Calculated properties

| formula | symmetry | system | functional | remark | result |
|---|---|---|---|---|---|
| Rh | Fm-3m, cubic | Rh-site Li at the (111) ISF | DFT-r2SCAN | - | Bader charge of Li at the site nearest the fault plane 0.85 e; shortest interatomic distance from Li at the site adjacent to the fault plane (closest site) 2.668 Å; Q_Bader(Li), far from the fault 0.85 e; nearest-neighbor distance of Li far from the fault 2.67 Å; relaxation volume at a bulk-like site far from the fault plane -2.0 Å3 |
| amorphous gallium zinc oxide with an atomic Ga:Zn ratio of 1:5 | - | Ga atom (neighbours O at 1.81, 1.84, 1.87 and 1.89 Å; nearest metal Zn at 2.84 Å; 4.74 Å from the defect) at an O vacancy (charge +1; the missing O was bonded to 1 Ga and 2 Zn; nearest metals Zn at 1.5 Å, Zn at 1.8 Å, Ga at 2.9 Å, Zn at 3.0 Å and Zn at 3.5 Å) | HSE06 on r²SCAN geometries | a learned potential made the glass; it may ionize in a larger cell; this form is never the stable one in HSE06 | s-orbital spin population in the atom's PAW sphere 0.004 electrons; p component of the local spin magnetization in the PAW sphere 0.003 electrons; on-site d spin population (PAW sphere) 0.000 electrons |
| lutetium and tantalum co-doped Hf₀.₅Zr₀.₅O₂, monoclinic P21/c polymorph, 6.25% and 6.25% of cation sites respectively | - | stress-free, one quasi-random Hf14Zr14Lu2Ta2O64 cell | DFT-PBEsol | not checked against measurements | mean high-frequency relative permittivity 5.15 |
| low-density amorphous InGaZnO₄ (4.75 g/cm³) | - | O atom (bonded to 1 In, 1 Ga and 1 Zn; 2.31 Å from the defect) at interstitial H (charge +1; as a hydroxyl; nearest metals Zn at 2.4 Å, Ga at 2.5 Å, Ga at 2.6 Å, In at 2.8 Å and In at 3.0 Å) | DFT-r2SCAN | such values missed their lab check; a learned potential made the glass; includes a lasting rearrangement of the glass | ¹⁷O quadrupolar coupling constant C_Q 5.74 MHz; quadrupolar asymmetry parameter ηQ 0.28 |
| bare Ru(0001) | - | C atom (bonded to 3 H and C) of intact adsorbed HexSH, coverage 0.99 per nm² | PBEsol ΔSCF on r²SCAN+rVV10 geometries | its lab check passed, but had no case like this; at best metastable, as a reacted form is lower | Fermi-referenced C 1s XPS binding energy calibrated to a single measured peak 284.25 eV |
| interstitial Cu in amorphous Y₂Si₂O₇ | - | charge 0, mean over cells' lowest sites | HSE06 on r²SCAN geometries | not checked against measurements; a learned potential made the glass | insertion energy relative to an isolated Cu atom -0.29 eV |
| Si(110), with one H on each top Si atom | - | band of the umbrella of CH3 bonded to Si (3 modes per cell) at the reacting site after the step Si-H* + SiMe3(NMe2) → Si-SiMe3* + HNMe2, 1.3 nm² cell | r²SCAN+rVV10 | not checked against measurements; this method's intensities are noisy on Si and Ge, and weak ones by twofold or more; the product may have lower forms | per-cell infrared absorption intensity for light polarized normal to the surface 6.5 km/mol |
| layer of adsorbed CH₃C on silicon-terminated NiSi₂ (111) | - | 1.15 nm² cell | r²SCAN+rVV10//rev-vdW-DF2 | not checked against measurements; the surface itself rearranges | mean energy of formation per adsorbate from CH₄(g) and H₂(g) at 4.3 per nm² 2.56 eV; mean energy of formation per adsorbate from CH₄(g) and H₂(g) at 5.2 per nm² 2.54 eV; mean energy of formation per adsorbate from CH₄(g) and H₂(g) at 6.1 per nm² 2.56 eV; mean energy of formation per adsorbate from CH₄(g) and H₂(g) at 6.9 per nm² 2.62 eV; mean energy of formation per adsorbate from CH₄(g) and H₂(g) at 7.8 per nm² 2.66 eV; mean energy of formation per adsorbate from CH₄(g) and H₂(g) at 8.7 per nm² 2.77 eV |
| tr6-CaSi₂ | - | - | DFT-r2SCAN | not checked against measurements | λ 0.206; electron–phonon transport coupling parameter λtr for current along a 0.220; transport electron-phonon coupling strength λtr for current along c 0.141; logarithmically averaged phonon energy ħω_log 23.4 meV |
| H–O bond scission in OH* to give H* and O* on Al-terminated γ-TiAl(110) | - | - | r²SCAN+rVV10//rev-vdW-DF2 | not checked against measurements; the slab's lower magnetic state isn't used | reaction energy relative to isolated adsorbed species, without coadsorbate interactions -1.39 eV |
| β-Si₃N₄ | - | substitutional C on the N site, charge -1, Cs symmetry, local vibrational mode: the only one | PBEsol at r²SCAN's lattice | may lie within the host's longitudinal optical band | harmonic vibrational frequency 1159 cm^-1 |
| amorphous In-Ga-Zn oxide (In:Ga:Zn = 5:1:6) | - | O atom (bonded to 1 In and 2 Zn at 1.89 to 2.03 Å), defect-free, quenched sample 4 | DFT-r2SCAN | such values missed their lab check; a learned potential made the glass | ¹⁷O quadrupolar coupling constant C_Q 4.52 MHz; quadrupolar asymmetry parameter ηQ 0.58 |
| bixbyite Y₂O₃ | - | substitutional B on the O site | DFT-HSE06 | the host's gap may be too narrow | (4+/3+) thermodynamic transition level above the valence band edge 2.94 eV; (4+/3+) thermodynamic transition level below the conduction band edge 2.72 eV; (3+/2+) thermodynamic transition level above the valence band edge 3.55 eV; (3+/2+) thermodynamic transition level below the conduction band edge 2.10 eV; (2+/0) thermodynamic transition level above the valence band edge 4.27 eV; (2+/0) thermodynamic transition level below the conduction band edge 1.39 eV |
| a free-standing (100) film of 6 cation layers cut from polar orthorhombic (Pca21) Hf0.5Zr0.5O2 | - | polar axis c, Hf and Zr in alternate planes, at -1.5% biaxial strain, bare | r²SCAN+rVV10 | not checked against measurements | mean bond length in cation plane 1 from the P+ surface 2.042 Å; mean bond length in cation plane 2 from the P+ surface 2.105 Å; mean bond length in cation plane 3 from the P+ surface 2.119 Å; mean bond length in cation plane 4 from the P+ surface 2.119 Å; mean bond length in cation plane 5 from the P+ surface 2.106 Å; mean bond length in cation plane 6 from the P+ surface 2.040 Å |
| amorphous indium gallium zinc oxide with an atomic ratio of In:Ga:Zn = 1:3:2 | - | O atom (bonded to 1 In, 1 Ga and 1 Zn; to 1 In, 2 Ga and 1 Zn without the defect; 3.87 Å from the defect) at an O vacancy (charge +2; the missing O was bonded to 1 In, 1 Ga and 1 Zn; nearest metals In at 2.2 Å, Ga at 2.5 Å, Zn at 2.7 Å, Zn at 3.0 Å and Ga at 3.8 Å) | LAK on r²SCAN geometries | such values missed their lab check; a learned potential made the glass; includes a lasting rearrangement of the glass | ¹⁷O quadrupolar coupling constant C_Q 2.66 MHz |
| gaseous (CF3)2CO⁺ | - | doublet, cation of: hexafluoroacetone | ωB97X-D3(BJ) | - | Hirshfeld partial charge on each fluorine atom 0.02 e; minimum Hirshfeld charge on a single C atom 0.20 e; maximum Hirshfeld partial charge among the C atoms 0.31 e; Hirshfeld charge of the oxygen atom 0.07 e; Hirshfeld spin density on each fluorine atom 0.04; lowest Hirshfeld spin population on a single C atom 0.07 |